Computed values

compound  symmetry  functional  formation energy per atom [eV atom⁻¹]
KLi3(NO3)4  R32, No. 155  r2SCAN  -1.01